First-principles data

Task: estimate the HSE06@PBE result for the (110) tetragonal AgO₄I surface (I4̄2m) (3.7 Å film).
Answer: ionization potential (IP) 8.4 eV

Task: estimate the PBEsol+D3 result for the (100) surface of GeSiO4 (P-421m) (8.6 Å film).
Answer: ionization potential (IP) 8.4 eV

Q: What does HSE06 give for the (11-20) surface of In2GaN3 (P3m1) (6.8 Å film)?
A: The ionization potential (IP) is 6.0 eV.

Task: estimate the PBE result for the (110) surface of ZnO (F-43m) (6.5 Å film).
Answer: ionization potential (IP) 6.0 eV
Experiment gives ZnO (P63mc) an ionisation energy of 7.82 eV (photothreshold).